tetragonal HfTe (I41md); SCAN; relative total energy (P-6m2 phase taken as zero) 23.87 meV per atom
KAuBr2 (P63/mmc); DFT (r2SCAN) (remark: doubtful); orientationally averaged effective hole mass (harmonic average) 1.807 mₑ
tetragonal iron platinum (P4/nmm); DFT (r2SCAN) (remark: doubtful: it relaxed to a cell whose proportions differ from the given one's by over 8%; without LO-TO splitting); top zone-centre optical mode 265 1/cm
tetragonal MgAl2Se4 (I-42m); HSE12; calculated band gap 3.5 eV
rhombohedral barium titanate, P = 8 GPa; PET-OMAD-S (machine-learned potential); shear modulus (VRH average) 89.00 GPa; polycrystalline Young's modulus (Hill) 225.7 GPa; C11 328.1 GPa; C12 104.2 GPa; C13 70.07 GPa; C33 316.3 GPa; vs experiment: BaTiO3 (P4mm) at ambient pressure: Young's modulus = 105 GPa (ceramic, poled, typical value); BaTiO3 (tetragonal, P4mm) at ambient pressure: shear modulus = 67 GPa (polycrystal, 293 K)
orthorhombic Pb7CdTe8 (Pmmm); DFT (PBEsol); shear modulus (VRH average) 23.89 GPa; polycrystalline Young's modulus (Hill) 61.00 GPa; νH 0.277; aggregate compressional wave velocity VP 3.069 km s⁻¹; polycrystalline shear wave velocity 1.705 km s⁻¹
tetragonal Ti3MoGa2 (P4/mmm); mBEEF; ΔEf -0.4 eV/atom
trigonal Sc6O (P-31m), -4.5% [0001] uniaxial strain; r²SCAN-L; volume per atom 20 Å³/atom
rhombohedral LiMgSeCl (R3m); DFT (r2SCAN); average κL at 300 K 5.120 W/m·K; κph(300 K) perpendicular to the c axis 5.499 W/m·K; c-axis phonon thermal conductivity κph at T = 300 K 4.362 W/m·K; lattice thermal conductivity (κxx + κyy + κzz)/3 at 300 K with one isotope per element 5.264 W/m·K
monoclinic La4N2O3 (C2/m); DD-RSH-CAM; calculated lowest direct bandgap 3.314 eV
trigonal RbMoSeO6 (P312), uniaxial strain ∥ [11-20]: +3%, transverse dimensions constant; AM05+U; density of states within about 0.2 eV of the Fermi energy 0.193 states/eV per atom
cubic Ti2NbCu (Fm-3m); DFT (PBEsol); lowest Γ-point phonon frequency excluding acoustic modes (imaginary reported as negative) 181.3 1/cm; e-ph coupling constant 0.469; electron mean free path (EMFP) at 300 K 3.103 nm